First-principles data

Y₂Ce₅O₁₃ [#160] / r2SCAN shifted to the HSE06 gap / long-wavelength limit of the optical refractive index n∞: 2.28 / electronic part of the relative permittivity (εel): 5.19 / 589 nm refractive index: 2.40 / static electronic birefringence: 0.016 / optical birefringence at 589 nm: 0.012 / Abbe number: 13
Sn6Br5Cl7 [Amm2] / r2SCAN+rVV10 / average QTAIM charge of Sn: 1.30 e / average QTAIM charge of Br: -0.60 e / average QTAIM charge of Cl: -0.69 e
BiYRb₂S₄ [#10] / r2SCAN+rVV10 / average QTAIM charge of Rb: 0.80 e / average QTAIM charge of Y: 2.04 e / average QTAIM charge of Bi: 1.39 e / average QTAIM charge of S: -1.26 e
Ba4Sr3Ca2 [C2/m] / r2SCAN meta-GGA / Ba 5d projected DOS at the Fermi level (states/eV per Ba atom): 0.62 / Sr 4d projected DOS at the Fermi level (states/eV per Sr atom): 0.46 / Ca 3d projected DOS at the Fermi level (states/eV per Ca atom): 0.26